Computed values

SiOCH, modeled as methylated amorphous SiO$_2$ with 2.8 Si-CH$_3$ and 1.4 OH per nm², reaction O-H* + Ru(EtCp)2 → O-Ru(EtCp)* + EtCpH (Ru(EtCp)2 = bis(ethylcyclopentadienyl)ruthenium) at a full inhibitor layer of (dimethylamino)dimethyl(octyl)silane (bound by SiMe2(nOct)(NMe2) + H* → SiC10H23* + C2H7N; 0.7 per nm²), 1.45 nm² supercell, gas pressure 10 Pa / transition-state theory on HSE06-D3(BJ)//r2SCAN+rVV10 (remark: not checked against measurements; one patch of a glass that a learned potential made; the slab may have a lower form; with estimated vibrations) / Arrhenius activation energy of the surface reaction starting from the adsorbed state at 250 °C 2.40 eV / log10 of the rate constant from the adsorbed state in s⁻¹ at 250 °C -10.0 / decadic logarithm of the reverse reaction rate constant, k in s⁻¹, at 250 °C 8.0 / k$_B$ T² d ln k$_{des}$/dT for the gaseous product at 250 °C 1.39 eV / log10(k$_{des}$/s⁻¹) of the gaseous product at 250 °C 5.8 / log10 γ (γ = reaction probability per collision) at 250 °C -24.4
rutile GeO$_2$, point defect Mg$_{i}$ / DD-RSH-CAM / r$_{min}$(Mg–O), charge state q = +2 1.82 Å
Si(001)-(2×1)-H surface with the in-plane lattice strained −3.0% from its unstrained value, reaction C (second layer) + Si (top layer) → C (top layer) + Si (second layer) (direct exchange between the top two layers; the two bonded atoms swap places directly, with no adatom or vacancy to help), lateral cell area of 2.22 nm² / transition-state theory on HSE06-D3(BJ)//r2SCAN+rVV10 (remark: not checked against measurements) / log10 of the rate constant in s⁻¹ at 400 °C -10.7 / log10 of the rate constant in s⁻¹ at 600 °C -5.0 / log10 of the rate constant in s⁻¹ at 800 °C -1.5 / log10 of the rate constant in s⁻¹ at 1000 °C 0.9
C (Fd-3m), slip by 1/6[11-2] on (111), in the glide set, beside an intrinsic fault, as in twinning / PBEsol on r2SCAN geometries (remark: not checked against measurements) / unstable stacking fault energy γ$_{usf}$ relative to the perfect crystal, relaxed only along the fault normal 5720 mJ/m² / total fault energy after complete slip with respect to the perfect lattice (normal relaxation only) 203 mJ/m²
the reaction Ru(chd)(CO)3* → Ru(chd)(CO)2* + CO* on Ru(0001) precovered with 7.5 H per nm², 1.59 nm² cell, chd: 1,3-cyclohexadiene / harmonic transition-state theory on optB88-vdW//rev-vdW-DF2 (remark: the same calculation in rev-vdW-DF2 missed its lab check on clean surfaces' barriers; may be too fast, as any rise to the separated fragments isn't counted) / lg(k$_{fwd}$/s⁻¹) at 200 °C 12.6 / lg(k$_{fwd}$/s⁻¹) at 300 °C 12.7 / lg(k$_{fwd}$/s⁻¹) at 400 °C 12.8 / common logarithm of the reaction probability per surface collision from the gas phase at 300 °C, layer blocking not included 0.0
clean W(110) surface, reaction [C5H14NSi]* + TaCl5 → Cl* + [C5H14NSi]TaCl4* at a full inhibitor layer of (dimethylamino)trimethylsilane (bound by SiMe3(NMe2) → SiC5H14N* + ½ H2; 2.0 per nm²), slab cell with a surface area of 1.48 nm² / r2SCAN+rVV10 (remark: not checked against measurements; an unconfirmed saddle; its electronic state is in doubt) / E$_{TS}$ − E(separated reactants) -0.15 eV / activation barrier from the adsorbed state 0.76 eV
Ge (Fd-3m), recoil event initiated on the germanium sublattice, individual trajectory, 144-atom cell, T = 0 K, struck atom bound to 4 Ge atoms and given 17.2 eV of kinetic energy, directed about 3° from [100] and 52° from the direction of a bonding partner, Ge atom 1.5 Å forward along the recoil axis at a lateral offset of 1.9 Å / PBEsol on r2SCAN geometries (remark: not checked against measurements) / highest potential energy of any trajectory frame, referenced to the ideal crystal 12.34 eV
amorphous RuO$_2$ film on Ru(0001) bearing 3.8 OH/nm² (model of the native oxide on Ru), inhibitor layer of butanethiol (bound by BuSH + OH* → C4H9S* + H2O), slab cell with a surface area of 1.57 nm² / r2SCAN+rVV10 (remark: this method missed its lab check on layers' densities and losses; one patch of a glass that a learned potential made; sensitive to the site) / stepwise reaction energy per added molecule for a coverage increase from 0 to 0.6 molecules/nm² -1.60 eV / stepwise reaction energy per added molecule for a coverage increase from 0.6 to 1.3 molecules/nm² -1.51 eV / stepwise reaction energy per added molecule for a coverage increase from 1.3 to 1.9 molecules/nm² -1.40 eV
tungstenite (S$_2$W) (P6$_3$/mmc), point defect Fe$_{i}$ / r2SCAN+rVV10 (remark: a lower state may be missing) / on-site magnetic moment of Fe in the -1 charge state, integrated over the PAW sphere 1.03 μB
monolayer SnSe in the SnS structure, under -2% biaxial strain, relaxed from a polar initial structure / r2SCAN+rVV10 (remark: not checked against measurements) / shortest Sn-Se bond distance (Sn coordination number 5) 2.70 Å / longest Sn–Se bond distance at the 5-coordinate Sn site 3.25 Å
beta-Si$_3$N$_4$ (0001) (clean surface), C atom (bonded to 3 H and N; 2.0 Å above the adsorbate-free surface's top heavy atom) of intact adsorbed SiMe3(NMe2), adsorbed at a surface density of 0.67 × 10¹⁴ per cm² / PBEsol ΔSCF on r2SCAN+rVV10 geometries (remark: its lab check passed, but had no case like this; the surface is metastable, as it has a lower form; at best metastable, as a reacted form is lower) / C 1s BE (vs. E$_{vac}$ of the adsorbate-free surface, one-point calibration to experiment) 291.35 eV
gas-phase ion-pair process e⁻ + Si(SH)$_3$ → Si(SH)$_2$⁺ + SH⁻ + e⁻ / B2GP-PLYP-D3(BJ)//ωB97X-D3(BJ) (remark: not checked against measurements) / 0 K thermochemical limit for the reaction 8.36 eV
amorphous InGaZnO4, In atom (bonded to 6 O; 3.63 Å from the defect) at interstitial H (charge +1; as a hydroxyl; nearest metals Zn at 2.3 Å, In at 2.5 Å, In at 2.6 Å, Ga at 2.8 Å and Zn at 3.0 Å) / r²SCAN (remark: not checked against measurements; a learned potential made the glass; without the cell's charged background, about 0.2 eV higher per unit of positive charge; with the core hole its sign may differ) / initial-state In 1s core-level binding energy shift relative to the In average in the defect-free film 0.22 eV / In 1s binding energy shift in the initial-state approximation, relative to the same atom without the defect 0.06 eV
the reaction TiCpCl* → Ti(Cp)* + Cl* on Al-terminated γ-TiAl(110) / RPBE//rev-vdW-DF2 (remark: this method puts whole depositions too far uphill; may include the slab's own magnetism) / Δ$_r$E for separately adsorbed species 0.11 eV
anatase O$_2$Ti (I4$_1$/amd), point defect Fe$_{Ti}$, charge -1, spin 5/2, about D2d symmetry, nucleus: Ti with 6 O at 1.87 to 1.99 Å, 3.75 Å from the atom with the most spin, mean of 4 alike / r2SCAN on HSE06 geometries (remark: not checked against measurements) / nuclear quadrupole coupling constant C$_Q$ of ⁴⁷Ti -12.5 MHz
Mo(501) (Im-3m), non-reconstructed, misoriented from the (100) plane / RPBE on rescaled PBEsol geometries (remark: not checked against measurements) / surface energy γ 2.99 J/m2 [observed: Mo (bcc, Im-3m): mean surface energy 2.2 J/m²]
the gas-phase dissociative electron attachment e⁻ + Zr(NH2) → Zr + NH2⁻ / PBE0-D3(BJ)//ωB97X-D3(BJ) (remark: not checked against measurements; a ground state's spin is unsure; an atom's spin-orbit lowering may be too small) / 0 K thermochemical limit for the reaction 3.47 eV
second transition state in the aqueous cleavage of the Si-O bond of Si(OH)3-OSiH3 (a cluster model of SiO2) by acid hydrolysis with H3O⁺, no further explicit waters, etchant at 1 mol/L, associative path; at this point: Si-O breaks / B3LYP-D4/C-PCM / d(Si–O) for the bond to the leaving group 3.027 Å / imaginary-mode frequency ν$_i$ (magnitude) 106 cm⁻¹
Al(C$_2$H$_5$)$_2$Cl(a) → Al(C$_2$H$_5$)$_2$(a) + Cl(a) on IrAl(110)-Al/Ir / rev-vdW-DF2 / Al–Cl distance in the transition state, breaking bond 2.76 Å / magnitude of the imaginary vibrational wavenumber at the saddle point, slab kept rigid 76 cm⁻¹ / Q$_{ads}$^TS (Bader, net) 0.35 e / ΔZPE‡ (forward) -0.02 eV
hydroxylated monoclinic HfO2(-111), with 2.3 terminal OH and 2.3 bridging OH per nm², reaction O-H* + MoCl5 → O-MoCl4* + HCl (first ligand exchange), 1.31 nm² cell / r2SCAN+rVV10 (remark: other bonds change too) / bond distance of the new Mo-O bond in the product state 1.89 Å
borophosphosilicate glass with a 3:2:14 molar ratio of boron to phosphorus to silicon (model composition Si$_{28}$B$_6$P$_4$O$_{75}$), one Xe atom, lowest-energy solute site in one amorphous cell, centred 2.97 Å from the nearest atom of the solute-free host, minimum solute–host separation r(Xe–O) = 3.24 Å / rev-vdW-DF2 on r2SCAN+rVV10 geometries (remark: not checked against measurements; the glass is a bond-switching model) / E$_{sol}$ (vs. free gas, < 0 if bound) -0.22 eV
N$_2$OSi$_2$ (Cmc2$_1$), O$_{N}$-V$_{Si}$, charge 0, spin 1/2, about C1 symmetry, nucleus: N with 1 N at 1.39 Å and 2 Si at 1.85 to 1.93 Å, with the most spin / DD-PBE0 on HSE06 geometries / ¹⁴N isotropic hyperfine coupling constant 29.8 MHz / ¹⁴N anisotropic hyperfine constant b (A∥ = a + 2b) 29.9 MHz / ¹⁴N NQCC 3.75 MHz / N↑ − N↓ in the atom's Voronoi cell 0.559 electrons
Si-terminated Mo$_5$Si$_3$(110) with an adlayer of SiH$_3$, lateral cell area: 1.01 nm² / optB88-vdW//rev-vdW-DF2 (remark: not checked against measurements) / ΔE$_f$ per adsorbate at 8.0 nm^-2 vs. SiH$_4$(g) and H$_2$(g), mean -0.44 eV / ΔE$_f$ per adsorbate at 9.0 nm^-2 vs. SiH$_4$(g) and H$_2$(g), mean -0.27 eV
H-terminated Si(111) with one H per top-layer Si atom, etch step (*Si)SiHF2 → *SiH + SiF2(g) (SiF2 leaving), A = 1.15 nm² per surface cell / r2SCAN+rVV10 / Si-H distance of the newly formed bond in the product 1.50 Å